1. gas-phase reaction Sr(thd)2 → Sr(thd) + thd, thd: 2,2,6,6-tetramethyl-3,5-heptanedionato: PBE0-D3(BJ) (remark: not checked against measurements) bond dissociation enthalpy at 298 K 483.8 kJ/mol, reaction entropy at 298 K and 1 bar 221 J/(mol K)
2. gas-phase reaction MoO2Cl2(NH2Me) → MoO2Cl2 + MeNH2: a collision-limit estimate on CCSD(T)//PBE0-D3(BJ) (remark: not checked against measurements) log10 of an upper bound on the high-pressure rate constant in s⁻¹ (200 °C) 8.7, log10 of an upper bound on the high-pressure rate constant in s⁻¹ (300 °C) 10.4, log10 of an upper bound on the high-pressure rate constant in s⁻¹ (400 °C) 11.6
3. the reaction CH3NC(CH3)NC* → CH2NC(CH3)NC* + H* on Ru(10-15): r2SCAN+rVV10//rev-vdW-DF2 (remark: not checked against measurements) reaction energy (each species adsorbed separately) -0.49 eV
4. non-crystalline Si3N4 with 4.3 surface NH2 and 4.3 surface NH per square nanometer, reaction N-H* + HfCp(NMe2)3 → N-Hf(C5H5)(NMe2)2* + HNMe2 (HfCp(NMe2)3 = (cyclopentadienyl)tris(dimethylamido)hafnium) at a full inhibitor layer of acetic acid (bound by AcOH + NH2* → C2H3O2* + NH3; 4.3 per nm²), surface cell area 1.16 nm², p = 10 Pa: transition-state theory on optB88-vdW//r2SCAN+rVV10 (remark: not checked against measurements; from a constrained structure, not a true saddle; its edge-sharing tetrahedra may be unusually reactive; one patch of a glass that a learned potential made; the slab has a lower form; with estimated vibrations) Arrhenius activation energy of the reaction from the adsorbed state (250 °C) 2.04 eV, log10 of the rate constant of the reaction from the adsorbed state in s⁻¹ (250 °C) -8.7, log10 of the reaction probability per collision (250 °C) -20.1
5. gas-phase dissociative electron attachment e⁻ + SnMe(vinyl) → Sn(vinyl)⁻ + CH3: B2GP-PLYP-D3(BJ)//ωB97X-D3(BJ) (remark: not checked against measurements) thermochemical threshold energy at 0 K 1.35 eV
6. alpha-quartz SiO2, F-P pair (F_i–P_Si), charge +1, spin 1/2, about C1 symmetry, nucleus: O with 2 Si at 1.60 to 1.61 Å, 2.58 Å from the atom with the most spin: DD-PBE0 on HSE06 geometries (remark: HSE06, which gave the structure, may spread the hole too far) isotropic ¹⁷O hyperfine coupling a -8.22 MHz, axial ¹⁷O hyperfine coupling b (A∥ = a + 2b) -4.50 MHz, quadrupole coupling eQVzz/h of ¹⁷O -5.50 MHz, net spin on the atom (in its Voronoi cell) 0.022 electrons
7. unimolecular decomposition WF2⁻ → F⁻ + WF in vacuum: ωB97M-V//ωB97X-D3(BJ) (remark: not checked against measurements; a ground state's spin is unsure) dissociation energy at 0 K 4.22 eV
8. glassy InGaZnO4, O atom (neighbours Ga at 1.93 Å (which has 4 O), Ga at 1.99 Å (5 O), Zn at 2.11 Å (5 O), In at 2.17 Å (3 O); 3.02 Å from the defect) at an O vacancy holding one H (charge 0; as H on metal; the missing O was bonded to 1 In and 3 Zn; nearest metals In at 1.6 Å, Zn at 2.2 Å, Zn at 2.3 Å, Zn at 3.0 Å and In at 3.2 Å): LAK on r2SCAN geometries (remark: a learned potential made the glass; it may ionize in a larger cell; this form is never the stable one in HSE06) net s spin on the atom (in its PAW sphere) 0.005 electrons, net p spin on the atom (in its PAW sphere) 0.042 electrons